First-principles data

LiI (P4/nmm) by G0W0@r2SCAN (with r2SCAN's spin-orbit coupling added) -> calculated min. direct gap (G0W0, incl. SOC) 6.35 eV, calculated minimum direct gap minus fundamental gap from G0W0 with spin-orbit coupling 0.00 eV